Simulation summary

LAK on r²SCAN geometries gives an H atom (neighbours Ga at 1.60 Å (which has 3 O), Zn at 1.77 Å (3 O); nearest O at 2.64 and 2.73 Å) at interstitial H (charge -1; as H on metal; nearest metals Ga at 1.6 Å, Zn at 1.8 Å, Zn at 2.9 Å, Zn at 3.2 Å and Zn at 3.3 Å) in amorphous InGaZnO4 (remark: such values missed their lab check, which had only other elements; a learned potential made the glass; the structure isn't a minimum in HSE06; usually not the lowest form at this charge) a ²H QCC (C_Q) of 0.080 MHz and a quadrupole asymmetry parameter η of 0.27.